First-principles data

crystal	space group	method	effective mass of electrons at an angle of 6° to the normal of the (100) plane [m_0]	m_e* (6° from [001]) [m_0]	electron effective mass along [010] [m_0]
ordered Cs0.5Na0.5Ge	No. 14	r2SCAN	0.30	0.52	2.0